Simulation summary

TiPd$_3$Zn$_2$ (space group #123) was studied in DFT-r2SCAN, where its nearest neighbours (Pd–Zn) equals 2.63 Å and its nearest neighbours (Ti–Pd) equals 2.76 Å.